Computed values

r2SCAN+rVV10 gives Hf(0001) grown on Mg(0001) a work of separation of 2.70 J/m², a shortest distance across of 3.18 Å and a contact potential of 0.787 eV.
r2SCAN+rVV10 predicts that Nb2O5(100) covered by W(110) (remark: this method failed a lab check: a work of adhesion's change between two substrates) has a work of separation of 2.41 J/m², a work of adhesion (at most twice the metal's surface energy) of 2.41 J/m² and a contact angle of 113 degrees.